Computed values

## Y3Pt4Zn4 (No. 71)
r²SCAN results
remark: metallic, and in good metals electrons carry most of the heat
bulk modulus divided by modulus of rigidity: 4.25
vl: 3.86 km s⁻¹
shear sound velocity: 1.63 km s⁻¹
Debye velocity: 1.85 km s⁻¹
Debye temperature θD: 207 K
κ_min: 0.56 W m-1 K-1